Q: What does r2SCAN give for Y₆Ag₃AuIn₂ in I4mm?
A: The formation energy is -0.55 eV per atom.

Q: What does PBEsol give for GaAlPN in P3m1?
A: The formation energy is -0.40 eV per atom.

Q: What does r2SCAN give for Hf₅Ni in P4/mmm?
A: The formation energy is -0.10 eV per atom.

Q: What does MACE-MPA-0 (machine-learned potential) give for Al₂NiSi in P6₃/mmc?
A: The formation energy is -0.16 eV per atom.

Q: What does TM give for Y₂Rh in Fm3̄m?
A: The formation energy is -0.41 eV per atom.

Q: What does PET-MAD-S 1.6 (machine-learned potential) give for TaSb₂ in Immm (remark: doubtful: it relaxed to a cell whose proportions differ from the given one's by over 8%)?
A: The formation energy is 0.54 eV per atom.

Q: What does RPA@r2SCAN give for LiCuS in F4̄3m?
A: The formation energy is -0.94 eV per atom.

Q: What does r2SCAN+D3(BJ) give for CsCdAs in C2/m?
A: The formation energy is -0.45 eV per atom.

Task: estimate the LDA result for FeGa in Pm3̄m.
Answer: formation energy -0.23 eV per atom

Q: What does PET-MAD-S 1.6 (machine-learned potential) give for Sc2SiTe in R3m?
A: The formation energy is -1.01 eV per atom.

Task: estimate the SevenNet-l3i5 (machine-learned potential) result for Nb₂Ru₃Al in Cmmm (remark: doubtful: it relaxed to a cell whose proportions differ from the given one's by over 8%).
Answer: formation energy -0.44 eV per atom

Q: What does PBEsol give for Mg₄S₂SeTe in R3m?
A: The formation energy is -1.18 eV per atom.

Q: What does PBEsol+D3(BJ) give for Bi₄Te₄I₃Cl in Cm (remark: doubtful: it includes the strain energy of another functional's geometry)?
A: The formation energy is -0.51 eV per atom.

Q: What does optB86b-vdW give for Sn₂GeSi in C2/m (remark: doubtful: it includes the strain energy of another functional's geometry)?
A: The formation energy is 0.09 eV per atom.

Task: estimate the mBEEF result for Lu₂Ge₂O₇ in C2/m.
Answer: formation energy -2.87 eV per atom

Task: estimate the MACE-MPA-0 (machine-learned potential) result for La₄Cu₂O in I4/mmm.
Answer: formation energy -0.89 eV per atom

Q: What does r2SCAN give for VMnFeSn in F-43m (remark: doubtful: a missing or small moment may come from starting with too little spin, or none)?
A: The formation energy is 0.15 eV per atom.

Task: estimate the AM05 result for Au₂AgZn in P4mm.
Answer: formation energy -0.10 eV per atom

Q: What does LDA give for NbAgCu₄ in F4̄3m?
A: The formation energy is 0.07 eV per atom.

Q: What does r2SCAN give for CuInSnTe₃Se in P1?
A: The formation energy is -0.33 eV per atom.

Q: What does r2SCAN give for SnPbSi₂Se₆ in P312 (remark: doubtful: it includes the strain energy of another functional's geometry)?
A: The formation energy is -0.49 eV per atom.

Task: estimate the r2SCAN result for TlInTe₂ in I4̄m2.
Answer: formation energy -0.43 eV per atom

Q: What does MACE-MPA-0 (machine-learned potential) give for ZrCu₂ in Cmcm?
A: The formation energy is -0.07 eV per atom.

Q: What does rMS-RPBEl give for NaKSeS in P3m1?
A: The formation energy is -0.80 eV per atom.

Task: estimate the r2SCAN+D3(BJ) result for NaZrPO5 in C2/c (remark: doubtful: it includes the strain energy of another functional's geometry).
Answer: formation energy -2.97 eV per atom

Task: estimate the r2SCAN result for BaCu₂AlS₄ in I4̄2m.
Answer: formation energy -1.14 eV per atom

Q: What does LDA give for YRu₂P₂ in I4/mmm (remark: doubtful: it includes the strain energy of another functional's geometry)?
A: The formation energy is -1.10 eV per atom.

Q: What does AM05 give for TaW₅ in Cmmm (remark: doubtful: it includes the strain energy of another functional's geometry)?
A: The formation energy is -0.06 eV per atom.

Task: estimate the MACE-MPA-0 (machine-learned potential) result for MgLaAg₂ in R3̄m.
Answer: formation energy -0.30 eV per atom

Task: estimate the r2SCAN+SOC result for ZrTaC in P2₁/m.
Answer: formation energy -0.68 eV per atom

Q: What does r2SCAN give for InGa₂P₂Bi in Cm?
A: The formation energy is -0.26 eV per atom.

Task: estimate the r2SCAN result for Ga₂AlN₂As in Imm2.
Answer: formation energy -0.53 eV per atom